Compound; Method; Remark; Result
ML PtS2 contacted by Ti3C2Cl2; r²SCAN+rVV10 with HSE06 band edges; this method failed a lab check: a barrier's change between two contacts, against spectra; "electron injection barrier 0.441 eV; hole injection barrier 2.209 eV"
film of CoGa(110) [Pm-3m] on BaSiF6(11-20) [R-3m]; r²SCAN+rVV10; -; "closest atomic contact across the interface 2.44 Å; interface dipole (ID) 0.69 eV"
crystalline Rh3Ru on amorphous ZrO2 with 4.5 O/nm² between them; r²SCAN; "a learned potential made the glass; this method failed its lab check"; effective work function 5.303 eV
Ba0.5Sr0.5TiO3/SrHf0.5Sn0.5O3 on LaScO3(001); a dielectric-dependent hybrid+SOC; this method failed a lab check: barrier for electrons; band offset CBM(SrHf0.5Sn0.5O3) − CBM(Ba0.5Sr0.5TiO3) 2.569 eV
film of W2C(010) [Pbcn] on Ti3AlC(110) [Pm-3m]; r²SCAN+rVV10; -; "work per unit area to separate the interface into two free surfaces 5.32 J m⁻²; closest atomic contact across the interface 2.01 Å; work function of W2C minus that of Ti3AlC 1.46 eV"
film of Tl2O(0001) [R-3m] on InN(0001)A [P6_3mc]; r²SCAN+rVV10; -; "work per unit area to separate the interface into two free surfaces 1.29 J m⁻²; closest atomic contact across the interface 2.43 Å"
film of Sb2Te(0001) [P-3m1] on GeS(100) [Pnma]; r²SCAN+rVV10; this method failed a lab check: work of separation; work per unit area to separate the interface into two free surfaces 0.34 J m⁻²
I-43d Bi4Si3O12(110) on Ia-3 Y2O3(110); r²SCAN+rVV10 with HSE06 band edges; -; band offset VBM(Bi4Si3O12) − VBM(Y2O3) -0.15 eV